Simulation summary

Cr diffusion via vacancies in niobium diboride (NbB₂) [P6/mmm] (replacing niobium, with a niobium-site vacancy as its partner) was studied in PBEsol on r²SCAN geometries, where its local magnetic moment on Cr in the transition state equals 0.63 μB.
Crᵢ migration in titanium disilicide (TiSi₂) [Cmcm] (setting with a shortest and b longest) was studied in DFT (r2SCAN), where its local magnetic moment on Cr in the transition state equals 2.14 μB, its transition-state relaxation volume equals 22.4 Å³, its shortest Cr–Si separation in the transition-state geometry equals 2.24 Å and its shortest Cr–Ti separation in the transition-state geometry equals 2.54 Å.
A Cr-for-W substitution (Cr(W)) in ditungsten nitride (W₂N) [I4₁/amd] was studied in PBEsol on r²SCAN geometries, where its magnetic moment on the Cr atom equals 1.60 μB.
Within RPBE on r²SCAN geometries, a Cr-for-Al substitution (Cr(Al)) in Sc-Al compound ScAl [Pm3̄m] is found to have a magnetic moment on the Cr atom of 2.57 μB.
Cr at a substitutional site (Cr(Nb)) in niobium (Nb) [Im3̄m] was studied in PBEsol on r²SCAN geometries, where its magnetic moment on the Cr atom equals 0.59 μB.